Na2AgPdCl6 [P1] by r2SCAN shifted to the HSE06 gap → refractive index at long wavelengths 2.62, electronic permittivity 6.85, refractive index at 589 nm 1.71, birefringence at long wavelengths 0.187, birefringence at 589 nm 1.072, onset of direct absorption at 1 per μm 1.16 eV
KBeP [Pnma] by r2SCAN shifted to the HSE06 gap → refractive index at long wavelengths 2.33, electronic permittivity 5.45, refractive index at 589 nm 2.55, birefringence at long wavelengths 0.352, birefringence at 589 nm 0.516, Abbe number 6.9